{"compound": "BaLaTi2N5", "space_group": "P4/mmm", "system": "on the lattice of BaLaTi2O5", "method": "r2SCAN meta-GGA", "elastic stiffness coefficient c33 [GPa]": 269.6, "elastic stiffness coefficient c44 [GPa]": 91.11, "Poisson's ratio (Voigt–Reuss–Hill average)": 0.310, "longitudinal wave speed cL in a polycrystal [km s⁻¹]": 7.062, "transverse sound velocity vt of the polycrystalline aggregate [km s⁻¹]": 3.708, "elastic Debye temperature θD [K]": 518.2}
{"compound": "Pd6LaAs", "space_group": "P4/mmm, no. 123", "method": "r2SCAN meta-GGA", "elastic stiffness coefficient c33 [GPa]": 161.9, "elastic stiffness coefficient c44 [GPa]": 43.08, "Poisson's ratio (Voigt–Reuss–Hill average)": 0.413, "longitudinal wave speed cL in a polycrystal [km s⁻¹]": 3.998, "transverse sound velocity vt of the polycrystalline aggregate [km s⁻¹]": 1.536, "elastic Debye temperature θD [K]": 202.0}
{"compound": "Zr2GeC MAX phase", "method": "HSE06 hybrid DFT", "elastic stiffness coefficient c33 [GPa]": 277.5, "elastic stiffness coefficient c44 [GPa]": 109.5, "Poisson's ratio (Voigt–Reuss–Hill average)": 0.230, "longitudinal wave speed cL in a polycrystal [km s⁻¹]": 6.536, "transverse sound velocity vt of the polycrystalline aggregate [km s⁻¹]": 3.869, "elastic Debye temperature θD [K]": 502.5}
{"compound": "Sc4GaC2Pb", "space_group": "P-6m2, no. 187", "method": "r2SCAN meta-GGA", "elastic stiffness coefficient c33 [GPa]": 203.5, "elastic stiffness coefficient c44 [GPa]": 54.67, "Poisson's ratio (Voigt–Reuss–Hill average)": 0.215, "longitudinal wave speed cL in a polycrystal [km s⁻¹]": 5.763, "transverse sound velocity vt of the polycrystalline aggregate [km s⁻¹]": 3.473, "elastic Debye temperature θD [K]": 436.4}
{"compound": "Al5Ni2Co2Rh", "space_group": "P4/mmm, no. 123", "method": "DFT (PBEsol)", "elastic stiffness coefficient c33 [GPa]": 257.0, "elastic stiffness coefficient c44 [GPa]": 133.3, "Poisson's ratio (Voigt–Reuss–Hill average)": 0.282, "longitudinal wave speed cL in a polycrystal [km s⁻¹]": 6.909, "transverse sound velocity vt of the polycrystalline aggregate [km s⁻¹]": 3.809, "elastic Debye temperature θD [K]": 554.4}
{"compound": "Pb4CoRu3La2", "space_group": "P-4m2, no. 115", "method": "DFT (PBEsol)", "elastic stiffness coefficient c33 [GPa]": 145.3, "elastic stiffness coefficient c44 [GPa]": 17.59, "Poisson's ratio (Voigt–Reuss–Hill average)": 0.394, "longitudinal wave speed cL in a polycrystal [km s⁻¹]": 3.392, "transverse sound velocity vt of the polycrystalline aggregate [km s⁻¹]": 1.418, "elastic Debye temperature θD [K]": 168.7}
{"compound": "LiMgP", "space_group": "P4/nmm, no. 129", "method": "r2SCAN meta-GGA", "elastic stiffness coefficient c33 [GPa]": 120.7, "elastic stiffness coefficient c44 [GPa]": 61.62, "Poisson's ratio (Voigt–Reuss–Hill average)": 0.179, "longitudinal wave speed cL in a polycrystal [km s⁻¹]": 7.683, "transverse sound velocity vt of the polycrystalline aggregate [km s⁻¹]": 4.803, "elastic Debye temperature θD [K]": 626.6}
{"compound": "Sr2Sc2O5", "space_group": "P4/mmm", "method": "DFT (PBEsol)", "elastic stiffness coefficient c33 [GPa]": 163.9, "elastic stiffness coefficient c44 [GPa]": 45.04, "Poisson's ratio (Voigt–Reuss–Hill average)": 0.385}
{"compound": "Mg4Au3Sb", "space_group": "I4/mmm", "method": "r2SCAN meta-GGA", "elastic stiffness coefficient c33 [GPa]": 108.7, "elastic stiffness coefficient c44 [GPa]": 33.78, "Poisson's ratio (Voigt–Reuss–Hill average)": 0.344, "longitudinal wave speed cL in a polycrystal [km s⁻¹]": 3.515, "transverse sound velocity vt of the polycrystalline aggregate [km s⁻¹]": 1.716, "elastic Debye temperature θD [K]": 215.0}
{"compound": "InPd5Sc4", "space_group": "P4/mmm, no. 123", "method": "DFT (PBEsol)", "elastic stiffness coefficient c33 [GPa]": 164.4, "elastic stiffness coefficient c44 [GPa]": 48.11, "Poisson's ratio (Voigt–Reuss–Hill average)": 0.352, "longitudinal wave speed cL in a polycrystal [km s⁻¹]": 4.787, "transverse sound velocity vt of the polycrystalline aggregate [km s⁻¹]": 2.284, "elastic Debye temperature θD [K]": 295.3}
{"compound": "PbMg2F6", "space_group": "P-31m, no. 162", "method": "DFT (PBEsol)", "elastic stiffness coefficient c33 [GPa]": 85.74, "elastic stiffness coefficient c44 [GPa]": 39.23, "Poisson's ratio (Voigt–Reuss–Hill average)": 0.317, "longitudinal wave speed cL in a polycrystal [km s⁻¹]": 4.779, "transverse sound velocity vt of the polycrystalline aggregate [km s⁻¹]": 2.474, "elastic Debye temperature θD [K]": 342.7}
{"compound": "K2GeBr6", "space_group": "I4/m, no. 87", "system": "cell parameters taken from K2GeCl6", "method": "r2SCAN meta-GGA", "elastic stiffness coefficient c33 [GPa]": 57.15, "elastic stiffness coefficient c44 [GPa]": 2.44, "Poisson's ratio (Voigt–Reuss–Hill average)": 0.433}
{"compound": "GaZn2Y3", "space_group": "P-3m1, no. 164", "method": "DFT (PBEsol)", "elastic stiffness coefficient c33 [GPa]": 141.1, "elastic stiffness coefficient c44 [GPa]": 34.05, "Poisson's ratio (Voigt–Reuss–Hill average)": 0.263, "longitudinal wave speed cL in a polycrystal [km s⁻¹]": 4.540, "transverse sound velocity vt of the polycrystalline aggregate [km s⁻¹]": 2.574, "elastic Debye temperature θD [K]": 304.6}
{"compound": "Ti3Ag2Al", "space_group": "P4/mmm", "method": "DFT (PBEsol)", "elastic stiffness coefficient c33 [GPa]": 185.6, "elastic stiffness coefficient c44 [GPa]": 87.45, "Poisson's ratio (Voigt–Reuss–Hill average)": 0.323, "longitudinal wave speed cL in a polycrystal [km s⁻¹]": 5.400, "transverse sound velocity vt of the polycrystalline aggregate [km s⁻¹]": 2.761, "elastic Debye temperature θD [K]": 364.7}
{"compound": "Zn2Be2STe3", "space_group": "R3m, no. 160", "method": "HSE06 hybrid DFT", "elastic stiffness coefficient c33 [GPa]": 125.3, "elastic stiffness coefficient c44 [GPa]": 30.01, "Poisson's ratio (Voigt–Reuss–Hill average)": 0.255, "longitudinal wave speed cL in a polycrystal [km s⁻¹]": 4.569, "transverse sound velocity vt of the polycrystalline aggregate [km s⁻¹]": 2.621, "elastic Debye temperature θD [K]": 303.4}
{"compound": "Sn3InAg4Ba2", "space_group": "P-4m2, no. 115", "method": "r2SCAN meta-GGA", "elastic stiffness coefficient c33 [GPa]": 80.75, "elastic stiffness coefficient c44 [GPa]": 19.30, "Poisson's ratio (Voigt–Reuss–Hill average)": 0.329, "longitudinal wave speed cL in a polycrystal [km s⁻¹]": 3.329, "transverse sound velocity vt of the polycrystalline aggregate [km s⁻¹]": 1.682, "elastic Debye temperature θD [K]": 187.6}
{"compound": "CuCsSe", "space_group": "P63/mmc, no. 194", "method": "DFT (PBEsol)", "elastic stiffness coefficient c33 [GPa]": 59.32, "elastic stiffness coefficient c44 [GPa]": 16.60}
{"compound": "Bi2Ti3ZrP2", "space_group": "P3m1, no. 156", "method": "DFT-LDA", "elastic stiffness coefficient c33 [GPa]": 190.8, "elastic stiffness coefficient c44 [GPa]": 113.5, "Poisson's ratio (Voigt–Reuss–Hill average)": 0.259, "longitudinal wave speed cL in a polycrystal [km s⁻¹]": 5.194, "transverse sound velocity vt of the polycrystalline aggregate [km s⁻¹]": 2.962, "elastic Debye temperature θD [K]": 370.4}
{"compound": "ZrBa2O4", "space_group": "I4/mmm, no. 139", "system": "cell parameters taken from Ba2AlO4", "method": "DFT (PBEsol)", "elastic stiffness coefficient c33 [GPa]": 340.1, "elastic stiffness coefficient c44 [GPa]": 24.61, "Poisson's ratio (Voigt–Reuss–Hill average)": 0.369}
{"compound": "TiOF2 (titanium oxyfluoride)", "space_group": "Cmmm, no. 65", "system": "cell parameters taken from NbOF2", "method": "DFT-LDA", "elastic stiffness coefficient c33 [GPa]": 325.6, "elastic stiffness coefficient c44 [GPa]": 48.98, "Poisson's ratio (Voigt–Reuss–Hill average)": 0.186, "longitudinal wave speed cL in a polycrystal [km s⁻¹]": 7.775, "transverse sound velocity vt of the polycrystalline aggregate [km s⁻¹]": 4.829, "elastic Debye temperature θD [K]": 635.0}
{"compound": "Y2SrF8", "space_group": "P4/mmm, no. 123", "method": "DFT (PBEsol)", "elastic stiffness coefficient c33 [GPa]": 107.9, "elastic stiffness coefficient c44 [GPa]": 30.40, "Poisson's ratio (Voigt–Reuss–Hill average)": 0.268, "longitudinal wave speed cL in a polycrystal [km s⁻¹]": 5.492, "transverse sound velocity vt of the polycrystalline aggregate [km s⁻¹]": 3.094, "elastic Debye temperature θD [K]": 413.8}
{"compound": "Cs2Ba2AsSb", "space_group": "P4mm", "method": "r2SCAN meta-GGA", "elastic stiffness coefficient c33 [GPa]": 24.70, "elastic stiffness coefficient c44 [GPa]": 2.55, "Poisson's ratio (Voigt–Reuss–Hill average)": 0.333, "longitudinal wave speed cL in a polycrystal [km s⁻¹]": 2.245, "transverse sound velocity vt of the polycrystalline aggregate [km s⁻¹]": 1.123, "elastic Debye temperature θD [K]": 102.2}
{"compound": "BiAsSe3", "space_group": "R3m, no. 160", "method": "rVV10", "elastic stiffness coefficient c33 [GPa]": 48.28, "elastic stiffness coefficient c44 [GPa]": 25.38, "Poisson's ratio (Voigt–Reuss–Hill average)": 0.262}
{"compound": "Ti2S3Te", "space_group": "P3m1", "method": "rVV10", "elastic stiffness coefficient c33 [GPa]": 47.27, "elastic stiffness coefficient c44 [GPa]": 11.12, "Poisson's ratio (Voigt–Reuss–Hill average)": 0.256}